DFT results

Task: estimate the DD-PBE0 on r2SCAN geometries result for Ir_i in a-SiBCN:H (8% H) (charge 0, mean over cells) (remark: not checked against measurements; the glass is a bond-switching model; the guest binds to a flaw of the glass in some cells; charge or spin leaves the guest in some cells; may be too low, as a lower state was found; a lower path may be missing).
Answer: Em for migration 10 Å away from the lowest-energy site 5.06 eV

Task: estimate the DFT-r2SCAN result for an excess Mo atom in non-crystalline Sc2O3 (charge 0, mean over cells) (remark: not checked against measurements; a learned potential made the glass; a lower path may be missing).
Answer: Em for migration 10 Å away from the lowest-energy site 2.43 eV

Task: estimate the r2SCAN+rVV10 on r2SCAN geometries result for an excess Ni atom in non-crystalline Ta3N5 (charge +2, mean over cells) (remark: not checked against measurements; a learned potential made the glass; a lower path may be missing).
Answer: Em for migration 10 Å away from the lowest-energy site 2.35 eV

Task: estimate the HSE06 on r2SCAN geometries result for an excess Sr atom in non-crystalline Ta2O5 (charge +2, mean over cells) (remark: not checked against measurements; a learned potential made the glass; a lower path may be missing).
Answer: Em for migration 10 Å away from the lowest-energy site 3.03 eV

Q: What does HSE06 on r2SCAN geometries give for an excess Ta atom in non-crystalline In2O3 (charge +5, mean over cells) (remark: not checked against measurements; a learned potential made the glass; a saddle is unconfirmed; a lower path may be missing)?
A: The Em for migration 10 Å away from the lowest-energy site is 7.37 eV.

Task: estimate the PBEsol on r2SCAN geometries result for an excess Ni atom in non-crystalline Zn2SiO4 (charge 0, mean over cells) (remark: not checked against measurements; a learned potential made the glass; charge or spin leaves the guest in some cells).
Answer: Em for migration 10 Å away from the lowest-energy site 1.80 eV

Task: estimate the HSE06 on r2SCAN geometries result for an excess Sb atom in non-crystalline La2O3 (charge +3, mean over cells) (remark: not checked against measurements; a learned potential made the glass; a saddle is unconfirmed; a lower path may be missing; the glass settles at the lowest site, which raises the barrier).
Answer: Em for migration 10 Å away from the lowest-energy site 7.17 eV

Task: estimate the r2SCAN+rVV10 on r2SCAN geometries result for an extra Ag atom in hydrogenated amorphous silicon nitride (SiN:H) with 20% H (charge 0, mean over cells) (remark: not checked against measurements; the glass is a bond-switching model; charge or spin leaves the guest in some cells; the glass settles at the lowest site, which raises the barrier).
Answer: Em for migration 10 Å away from the lowest-energy site 1.80 eV